Computed values

## amorphous indium-gallium oxide (1:5 In:Ga), O atom (neighbours Ga at 1.88 Å (which has 5 O), Ga at 1.89 Å (5 O), Ga at 1.98 Å (4 O); 2.93 Å from the defect) at an O vacancy (charge 0; the missing O was bonded to 3 Ga; nearest metals Ga at 1.4 Å, Ga at 1.7 Å, Ga at 2.8 Å, Ga at 3.1 Å and Ga at 3.3 Å)
r2SCAN ΔSCF results
remark: not checked against measurements; a learned potential made the glass; includes a lasting rearrangement of the glass
O 1s core-level binding energy shift relative to the O average in the defect-free film: -1.10 eV

## SiC (polytype 3C, space group F-43m, dopant Se, C-site dopant occupancy 6.25%, concentration 3.0×10²¹ cm⁻³), periodic array of neutral dopants, at the undoped r2SCAN lattice
r2SCAN results
remark: not checked against measurements
SOC correction to E$_{F}$ − E$_{C}$ in a rigid-band model of the pristine host at equal electron density: 0.000 eV

## the aqueous cleavage of the Ti-O bond of Ti(OH)3-OTi(OH)3 (a cluster model of TiO2) by H3PO4, 4 further explicit waters, etchant at 1 mol/L, a path on which the metal first binds the new group
ωB97M-V/SMD//B3LYP-D4 results
remark: this method missed its lab check; a lower path may exist; the metal has fewer neighbors than in many solids, so may react far more easily than its film; the metal may hold too few waters; ωB97M-V's barriers on metals are below measured ones; forms with a further bridge, which can be much lower, were left out
Gibbs free energy barrier at 25 °C (largest rise from the reactants or any preceding minimum): 46.4 kJ/mol
log10 of the reaction rate per bond in 1/s from the Eyring equation at 25 °C with 1 M etchant: 4.7

## H at an interstitial site in amorphous In-Y oxide (In:Y = 5:1 at. ratio), mean over sites
r2SCAN results
remark: a learned potential made the glass; not checked against measurements
lowest barrier for a single proton hop to another O in the +1 charge state: 0.67 eV

## CH2C(CH2)NH adsorbed on Hf/N-terminated HfN(100)
r2SCAN+rVV10//rev-vdW-DF2 results
remark: the same calculation in rev-vdW-DF2 missed its lab check
reaction energy to form it from the gases CH$_{4}$, NH$_{3}$ and H$_{2}$: 1.50 eV

## Mg diffusion along the Σ7 (321)[-111] symmetric tilt grain boundary in fcc Al
PBEsol results
remark: the same calculation in r2SCAN missed its lab check; may depend on the cell's width
migration energy of the Mg interstitial or interstitialcy along [$\bar{1}$11]: 0.85 eV
migration energy of the Mg interstitial or interstitialcy along [1$\bar{4}$5]: 0.85 eV

## BN in F-43m, C on B's site next to interstitial H, charge +1, spin 1/2, about C3v symmetry, nucleus: B with 4 N at 1.53 to 1.57 Å, 2.3 Å from the atom with the most spin, mean of 3 alike
PBEsol on HSE06 geometries results
isotropic hyperfine parameter a for ¹¹B: 18.3 MHz
¹¹B anisotropic hyperfine constant b (A∥ = a + 2b): 2.26 MHz
¹¹B quadrupolar coupling constant C$_{Q}$: 0.61 MHz
∫(ρ↑ − ρ↓) dV over the atom's Voronoi cell: 0.021 electrons

## Au in Fm-3m, Ti on Au's site at the 1/2⟨110⟩ 60° dislocation, Burgers vector 1/2⟨110⟩, line along ⟨110⟩, glide plane (111), one defect per 8.7 Å of line
r2SCAN on PBEsol geometries results
remark: this method missed its lab check in other metals; only the best place tried, as it's hardly bound or is repelled
dislocation binding energy E$_{b}$ (E$_{b}$ > 0 means attraction): -0.06 eV

## hexafluoroacetylacetone (enol) adsorbed on aminated monoclinic HfO2(001), with 3.8 bridging NH2 and 3.8 bridging OH per nm², coverage 0.95 per nm², intact
r2SCAN+rVV10 results
remark: the surface is metastable, as it has a lower form; at best metastable, as a reacted form is lower in r2SCAN+rVV10; a bond of the surface opens
total Bader charge summed over the adsorbate atoms, net of nuclear charge: -0.43 e
change in vacuum level on adsorption: 1.09 eV

## reaction Zn(C2H5)2(g) + 1/2 [NiCl2]2(g) → Ni(s) + ZnCl2(g) + C2H4(g) + C2H6(g)
RPBE//rev-vdW-DF2 results
remark: this method missed its lab check, putting depositions too far uphill
electronic energy of reaction: -2.21 eV
Δ$_{r}$G at 200 °C, p$_{i}$ = 1 bar for every gas: -2.97 eV
Δ$_{r}$G at 300 °C, p$_{i}$ = 1 bar for every gas: -3.12 eV
Δ$_{r}$G at 400 °C, p$_{i}$ = 1 bar for every gas: -3.26 eV

## clean (111) surface of copper, one impact of a neutral 50 eV Ar atom, incident at 30° from the normal, on a line that passes 0.53 Å from Cu at the top and 1.92 Å from Cu at the top, slab at 0 K, depths below the host's highest atom, negative above it
r2SCAN molecular dynamics results
remark: one trajectory, not a mean
depth of the projectile at t = 0.8 fs: -3.90 angstrom
depth of the projectile at t = 5 fs: -3.33 angstrom
depth of the projectile at t = 9.2 fs: -2.77 angstrom
depth of the projectile at t = 13.4 fs: -2.21 angstrom
depth of the projectile at t = 17.6 fs: -1.65 angstrom
depth of the projectile at t = 22.1 fs: -1.10 angstrom

## diamond cubic Si in Fd-3m, Sb on Si's site next to interstitial F, net spin 0 μB at charge +2 and 1 μB at charge +1
HISS results
remark: one charge is never the lowest (negative U); the pair isn't bound at some charges; this method missed its lab check
E(+2/+1) - E$_{VBM}$: 1.04 eV
E$_{CBM}$ - E(+2/+1): 0.38 eV

## CH2OH adsorbed on Mo(321) precovered with 1.2 PhEt per nm², 1.67 nm² cell, PhEt: ethylbenzene
rev-vdW-DF2 results
nearest surface Mo distance from adsorbate C: 2.35 angstrom
nearest surface Mo distance from adsorbate O: 2.22 angstrom
longest intra-adsorbate C-H bond length: 1.11 angstrom
C–O bond length in the adsorbate: 1.48 angstrom
O–H bond length in the adsorbate: 1.00 angstrom

## N on O's site in amorphous Ga-Zn oxide (Ga:Zn = 2:1), at an O site originally bonded to Ga at 1.82 Å, Ga at 1.95 Å, Zn at 1.98 Å
r2SCAN results
remark: a learned potential made the glass; not checked against measurements, and a related check on crystals missed; a single hole may be bound too weakly; one site in one model
E$_{CBM}$ - E(+1/0): 0.83 eV
E$_{CBM}$ - E(0/-1): 0.39 eV
E(+1/0) - E$_{VBM}$: 1.10 eV
E(0/-1) - E$_{VBM}$: 1.54 eV

## am-InGaZnO$_{4}$, O atom (bonded to 2 In and 2 Zn; 3.22 Å from the defect) at an O vacancy holding two H (charge 0; as one H on metal and a hydroxyl; the missing O was bonded to 3 In; nearest metals In at 2.0 Å, In at 2.2 Å, In at 2.3 Å, Zn at 3.0 Å and In at 3.2 Å)
HSE06 on r2SCAN geometries results
remark: such values missed their lab check; a learned potential made the glass; includes a lasting rearrangement of the glass; the sign means little, as η is near 1
nuclear quadrupole coupling constant C_Q of ¹⁷O: -1.98 MHz

## parallel bilayer of CdI$_{2}$-type ZnBr$_{2}$ on ZrSe$_{2}$ in AbC BcA stacking, sites lettered from the bottom, anions in capitals, strained to a common lattice
optB86b-vdW results
remark: not checked against measurements
valence band edge E$_{v}$ relative to the vacuum above the top surface: -5.606 eV
energy of the conduction band bottom with the top-side vacuum level set to zero: -5.252 eV